First-principles data

Compound	Space group	System	Theory	Result
monoclinic HfO2	P21/c	Ca on Hf's site next to a vacancy of O, charge -1, spin 1/2, on the O site with 3 Hf at a mean 2.08 Å, about C1 symmetry	r2SCAN on HSE06 geometries	spin population summed over all Ca atoms 0.12 electrons; spin population summed over all Hf atoms 0.57 electrons; spin population summed over all O atoms 0.30 electrons
monoclinic Ga2O3	-	Hf-Ca pair (Hf_Ga–Ca_Ga), charge +1, spin 1/2, on the Ga site with 6 O at a mean 2.00 Å and the Ga site with 6 O at a mean 2.00 Å, about C1 symmetry	hybrid DFT (HSE06)	spin population summed over all Ca atoms 0.00 electrons; spin population summed over all Ga atoms -0.01 electrons; spin population summed over all Hf atoms 0.00 electrons; spin population summed over all O atoms 1.02 electrons